Calculated properties

formula  symmetry  functional  result
Fe2RuGe  F-43m, no. 216  HSE06  calculated band gap 0.0 eV
Y5SiS4  I4/m, no. 87  r2SCAN  free-carrier plasma frequency 4.85 eV; √⟨v_F²⟩ 7.70 ×10⁵ m/s; electrical resistivity times electron MFP 16.7 ×10⁻¹⁶ Ω m²; minimum plasma frequency 4.62 eV; maximum plasma energy ħω_p 5.28 eV; resistivity–mean free path product along the best axis 14.3 ×10⁻¹⁶ Ω m²